Simulation summary

DFT (r2SCAN) run on Na2MgSc2Te5 (space group P3m1) finished: volume = 28.8 Å³/atom
r2SCAN+rVV10 run on GeS5 (space group P1) finished: net moment = 0.00 μB/atom
DFT (r2SCAN) run on Bi2O3 (space group P31) finished: density = 8.91 g/cm³, cohesive energy = 3.82 eV/atom; vs measured: Bi2O3 (P21/c): cohesive energy 3.61 eV per atom (heats of formation); Bi2O3 (α (bismite), P21/c): density 9.371 g/cm³ (298 K, X-ray density)
r2SCAN+rVV10 run on Ca2SCl2 (space group R-3m) finished: density = 2.38 g/cm³, energy above competing phases = 21 meV/atom, cohesive energy = 4.68 eV/atom
DD-r2SCANH with spin-orbit coupling run on Ca2SnS4 (space group Cm) finished: excess of the least direct gap over the band gap by DD-r2SCANH = 0.28 eV
r2SCAN+rVV10 run on SbSiTe4 (space group P-1) finished: energy of formation = -0.09 eV/atom
DFT (r2SCAN) run on Ca2Ga(CN2)2N (space group Cm) finished: volume = 13.4 Å³/atom
DFT (r2SCAN) run on Ni2GaAl3As2 (space group R3m), spin polarisation off finished: energy of formation = -0.29 eV/atom
r2SCAN+rVV10 run on La2Ni2Se5 (space group C2) finished: energy of formation = -1.40 eV/atom
DFT (r2SCAN) run on SrMo2O6 (space group P-1), spin polarisation off finished: volume = 13.6 Å³/atom
DFT (r2SCAN) run on CaAlSn (space group P63/mmc) finished: volume = 25.9 Å³/atom
DFT (r2SCAN) run on Ti2VN3 (space group Immm) finished: bulk modulus = 280 GPa
DFT (PBEsol) run on BaSr2Ti2VN6 (space group P21/m) finished: volume = 14.4 Å³/atom
r2SCAN+rVV10 run on MnSb2Se5 (space group P21/c) finished: volume = 24.8 Å³/atom
DFT (r2SCAN) run on Y3N (space group P63/mmc) finished: volume = 24.1 Å³/atom
r2SCAN+rVV10 run on KBaSbO4 (space group P4/nmm) finished: energy of formation = -2.22 eV/atom
DFT (r2SCAN) run on Fe2P (space group P-62m) finished: density = 7.21 g/cm³, energy above competing phases = 19 meV/atom, cohesive energy = 4.54 eV/atom, states at Fermi level = 0.44 per eV per atom; vs measured: density 6.8 g/cm³ (300 K)
DFT (r2SCAN) run on LuScAl2O6 (211) (space group Pmc21) finished: surface energy = 1.71 J/m2
r2SCAN+U run on MnGeO4 (space group Pmn21) finished: net moment = 0.00 μB/atom
r2SCAN+rVV10 run on Bi2IrSe5 (space group C2/m) finished: theoretical band gap = 0.47 eV
DFT (r2SCAN) run on KSnN (space group P63mc) finished: volume = 20.6 Å³/atom
DFT (r2SCAN) run on Li3GeS2 (space group R-3m) finished: density = 2.46 g/cm³, energy above competing phases = 29 meV/atom, cohesive energy = 3.59 eV/atom
DFT (r2SCAN) run on Ba2Mn2O5 (120) (space group Ama2) finished: surface energy = 0.91 J/m2
r2SCAN+DMFT at 600 K with a fixed double counting run on MnPd7 (space group Fm-3m), double counting: fixed, bands: r2scan, kelvin: 600 finished: magnetic ions' share of the states at the poorer edge of the gap by DMFT, taken as 0 if there is no gap or a wide band sets it = 0.00 %, mean lasting moment of the Mn atoms by DMFT = 4.24 μB
DFT (r2SCAN) run on Co3MnO8 (space group Cmmm), (010) surface finished: work function = 7.15 eV
DFT (r2SCAN) run on Ir4As3 (space group Pnma) finished: density = 14.74 g/cm³, energy above competing phases = 277 meV/atom, cohesive energy = 5.38 eV/atom, states at Fermi level = 0.44 per eV per atom
r2SCAN+U run on Na2Sr2Ti9V2TcO28 (space group R-3) finished: shear modulus = 82 GPa, Young's modulus = 210 GPa
DFT (r2SCAN) run on Ti15MnC13 (space group R3m) finished: energy of formation = -0.90 eV/atom
DFT (r2SCAN) run on MgGa2C2 (space group P-3m1) finished: energy of formation = 0.28 eV/atom
DFT (r2SCAN) run on MnIrAl (space group I4/mmm) finished: bulk modulus = 160 GPa
r2SCAN+U run on InGaTiO5 (space group Pnma) finished: net moment = 0.00 μB/atom
DFT (r2SCAN) run on FeNiAl2 (space group P4/mmm) finished: net moment = 0.00 μB/atom